{"formula": "free-standing HfO₂ slab (parent phase: monoclinic P21/c, orientation: (1̄11), cation layers: 6)", "case": "2×1 cell, bare faces, 2 yttrium in place of hafnium and 1 oxygen vacancy per 87 Å² cell, dopants in the first cation layer from the surface", "xc": "PBEsol on r2SCAN+rVV10 geometries", "remark": "not checked against measurements", "E_sol vs. Y₂O₃ (bixbyite, consumed) and HfO₂ (monoclinic, released) [eV per Y]": -0.421, "doping-induced change in the vacuum level difference (dopant-side surface minus opposite surface) [eV]": -0.52}
{"formula": "gas-phase dissociative electron attachment e⁻ + YCl3(PMe3) → YCl2(PMe3)⁻ (as loosely held pieces) + Cl", "xc": "r2SCAN-D4//ωB97X-D3(BJ)", "remark": "not checked against measurements; a ground state's spin is unsure", "thermochemical reaction threshold ΔE(0 K) [eV]": 5.37}
{"formula": "CCCHCHCC adsorbed on Si/Ti-terminated Ti5Si3(0001)", "xc": "rev-vdW-DF2", "remark": "the program warned about an electronic state", "net adsorbate charge (Bader partitioning of the electron density) [e]": -3.76, "adsorption-induced work function shift Δφ for a surface area of 1.44 nm² per adsorbate [eV]": -0.07, "maximum harmonic vibrational wavenumber of the adsorbate [cm^-1]": 3042}
{"formula": "amorphous InGaZnO4 with 6.9 OH per nm²", "case": "band of the W-F stretch of F bonded to W (mixed with the W-O stretch of OH bonded to Ga and W; skeletal bend at W bonded to five F and two O; the 3rd highest in wavenumber of 3 such; one mode per cell) at the reacting site before the step O-WF5* + H2O → O-WF4(OH)* + HF (earlier: WF6 binds at O-H and loses F as HF), 1.2 nm² cell", "xc": "GGA-PBEsol", "remark": "such values missed their lab check in r2SCAN+rVV10; one small patch, and a learned potential made the glass", "harmonic frequency [cm^-1]": 472}
{"formula": "non-crystalline In-Ga oxide of metal composition In:Ga = 1:2", "case": "Ga atom (bonded to 5 O; 3.12 Å from the defect) at interstitial H (charge -1; as H on metal; nearest metals Ga at 1.7 Å, In at 2.1 Å, Ga at 2.5 Å, Ga at 3.1 Å and Ga at 3.4 Å)", "xc": "r²SCAN", "remark": "such values missed their lab check; a learned potential made the glass; usually not the lowest form at this charge", "gallium-71 quadrupolar coupling C_Q [MHz]": 15.4, "EFG tensor asymmetry": 0.34}
{"formula": "quartz (silicon(IV) oxide)", "sg": "#154", "case": "tin–copper defect pair (Sn_Si–Cuᵢ), global-minimum configuration found for each charge state", "xc": "HSE", "remark": "not checked against measurements", "minimum principal component of the elastic dipole tensor, charge state +1, Fermi level at the valence band maximum (positive for expansion) [eV]": 1.0, "elastic dipole tensor, middle principal component, q = +1, EF at VBM, positive if the defect expands the lattice [eV]": 2.9, "highest elastic dipole principal value for the defect with charge +1, Fermi level at the top of the valence band (expansion positive) [eV]": 9.6}
{"formula": "amorphous In-Ga-Zn oxide (In:Ga:Zn = 1:4:1)", "case": "In atom (with a share of the trapped electrons; neighbours O at 2.10, 2.14, 2.25, 2.34 and 2.59 Å; nearest metal Ga at 2.91 Å; 1.86 Å from the defect) at an O vacancy with one H 2.6 Å away (charge -1; as H on metal; the missing O was bonded to 1 In and 2 Ga; the metals nearest to the vacant site are Ga at 1.4 Å, In at 1.9 Å, Ga at 2.1 Å, Zn at 3.1 Å and Ga at 3.4 Å)", "xc": "HSE06 on r2SCAN geometries", "remark": "such values missed their lab check, which had only other elements; a learned potential made the glass; metals trap two of the electrons, and in HSE06 such forms are almost never as stable as charge +1", "C_Q (e²qQ/h) of ¹¹⁵In [MHz]": -195, "EFG tensor asymmetry": 0.50}
{"formula": "zinc-blende gallium monoarsenide", "sg": "#216", "case": "substitutional molybdenum impurity at the gallium site, total magnetic moment 1 μB for q = 0 and 0 μB for q = -1", "xc": "HISS", "remark": "the spin is unsure; such values missed their lab check", "relaxation energy in charge state 0, from the equilibrium geometry of charge state -1 [eV]": 0.07, "mean number of phonons emitted (Huang–Rhys factor) on relaxing in charge state 0 from the charge -1 geometry": 3.1, "energy of the effective phonon mode at charge 0, 1D configuration coordinate for the 0/-1 transition [meV]": 21, "relaxation energy in charge state -1, from the equilibrium geometry of charge state 0 [eV]": 0.07, "mean number of phonons emitted (Huang–Rhys factor) on relaxing in charge state -1 from the charge 0 geometry": 3.1, "energy of the effective phonon mode at charge -1, 1D configuration coordinate for the 0/-1 transition [meV]": 21}
{"formula": "amorphous TiSi₂O₆ network", "case": "one NO molecule, lowest-energy interstitial site of one cell, centre 2.49 Å from the nearest pristine host atom, shortest contact with the host N···Ti 2.73 Å", "xc": "r2SCAN+rVV10", "remark": "not checked against measurements; a learned potential made the glass; bonds of the glass change; the search can miss sites where the gas takes an electron or reacts; counted from a lower form of the glass", "E_sol (vs. free gas, < 0 if bound) [eV]": -0.38, "change in zero-point energy on dissolution [eV]": 0.04}
{"formula": "amorphous In-Ga oxide (In:Ga = 2:1)", "case": "O atom (neighbours Ga at 1.86 Å (which has 4 O), In at 2.06 Å (6 O), In at 2.09 Å (6 O)), defect-free, quenched sample 7, 1 eV broadening, energy scale calibrated to ZnO's measured peak", "xc": "r2SCAN with a full core hole", "remark": "not checked against measurements; a learned potential made the glass", "maximum cross-section σ_max of the 1st of 2 O K-edge absorption peaks [Mb]": 0.84, "cross section at the 2nd of 2 maxima in the O K-edge NEXAFS [Mb]": 0.88}
{"formula": "Al(CH₃)₃* → Al(CH₃)₂* + CH₃* on ruthenium(101̄5) with a preadsorbed acac layer of 1.8 acac per nm²", "case": "1.69 nm² cell, acac: acetylacetonate", "xc": "r2SCAN+rVV10//rev-vdW-DF2", "remark": "the same calculation in rev-vdW-DF2 missed its lab check on clean surfaces' barriers", "intrinsic activation energy of the surface step, from the adsorbed reactant [eV]": 0.06, "apparent activation energy relative to the gas-phase reactant [eV]": -3.03}
{"formula": "the product complex of the gas-phase ligand exchange TiH3F + SiH4 → TiH4 + SiH3F", "case": "singlet", "xc": "ωB97X-D3(BJ)", "Mayer bond order of the additional H–Si bond between the two reactants": 0.45, "Hirshfeld fragment charge (first reactant) [e]": -0.14}